| Compound | Symmetry | Functional | Result |
|---|---|---|---|
| Sr2Mg4InGe3 | P-4m2 | r²SCAN | permittivity at 633 nm (ε1) 10; permittivity at 633 nm (ε2) 12 |
| HfFe6Sn6 | P6/mmm | r²SCAN | log moment slope with log volume 0.72; hydrostatic bulk modulus 114 GPa |